Computed values

Zn<sub>2</sub>MnO<sub>3</sub> (Cmc2<sub>1</sub>, #36); r2SCAN; modulus of rigidity (G) 34 GPa; tensile modulus 93 GPa
Nb<sub>8</sub>CoSi<sub>3</sub> (P4/mcc, #124); r2SCAN; modulus of rigidity (G) 117 GPa; tensile modulus 294 GPa